| crystal | symmetry | case | theory | remark | isotropic ⁹¹Zr hyperfine coupling a [MHz] |
|---|---|---|---|---|---|
| hafnium zirconate (HfZrO4) | Pc | pair made of substitutional La on the Zr site and substitutional Si on the Hf site, polar orthorhombic phase, Hf and Zr in alternate (001) planes, charge 0, spin 1/2, about C1 symmetry, nucleus: Zr with 7 O at 2.03 to 2.41 Å, 2.05 Å from the atom with the most spin | HSE06 | a lower, rearranged state exists; the isotropic part is numerically unsure by about 3 MHz; the isotropic part lacks core polarization | 8.65 |
| monoclinic zirconium oxide | P21/c | pair made of substitutional Sr on the Zr site and an O vacancy defect, charge +1, spin 1/2, on the O site with 3 Zr at a mean 2.09 Å, about C1 symmetry, nucleus: Zr with 7 O at 2.04 to 2.19 Å, 2.17 Å from the atom with the most spin | DD-PBE0 on HSE06 geometries | this charge is never the stable one; the isotropic part is numerically unsure by about 3 MHz; the isotropic part lacks core polarization | 12.8 |